Bi4 Te1 Y5 (space group I4/m); PET-OMat-S (machine-learned potential) (remark: without LO-TO splitting); highest zone-center phonon frequency 145 cm⁻¹
As2 S1 Sc3 (space group P-3m1); PET-MAD-S 1.6 (machine-learned potential) (remark: without LO-TO splitting); highest zone-center phonon frequency 285 cm⁻¹
Pd8ZnIn2 (space group C2/m); PBEsol (remark: without LO-TO splitting); highest zone-center phonon frequency 206 cm⁻¹
MnCo3Ga4 (space group P4/mmm); PET-OMat-S (machine-learned potential) (remark: without LO-TO splitting); highest zone-center phonon frequency 248 cm⁻¹
Rh2 Zn1 (space group I4/mmm); PET-OMAD-S (machine-learned potential) (remark: without LO-TO splitting); highest zone-center phonon frequency 228 cm⁻¹
RuCoNi (space group C2/m); PBEsol (remark: without LO-TO splitting); highest zone-center phonon frequency 282 cm⁻¹
La5 Sn1 Te4 (space group I4/m); PBEsol (remark: without LO-TO splitting); highest zone-center phonon frequency 153 cm⁻¹
Br6 Li2 Pd1 (space group P-31m); LDA (remark: without LO-TO splitting); highest zone-center phonon frequency 303 cm⁻¹